formula, system, theory, remark, energy of the heaped or upright form relative to the flat-lying form [eV]
"Nb_6 on the (101) face of α-cristobalite SiO2, single silanol number 4.9 OH/nm²", unreacted on the surface, HSE06+D3(BJ)//r²SCAN+rVV10, the same calculation in r2SCAN+rVV10 missed its lab check; rests on an intact structure that is metastable against reacting with the surface; the program warned about an electronic state; the flat form isn't level, -2.80